Computed values

According to SOGGA, Ta3VW2 (110) (P4/mmm) (9.0 Å film) (remark: doubtful: it includes the strain energy of another functional's geometry) has an E_surf of 3.09 J m-2.

At the PBEsol level, Cu7Al3 (110) (C2/m) (14.3 Å film) (remark: doubtful: the cells may differ in a second way, such as a distortion that only some of them made, so their differences needn't come from the stated change) shows an E_surf of 1.82 J m-2.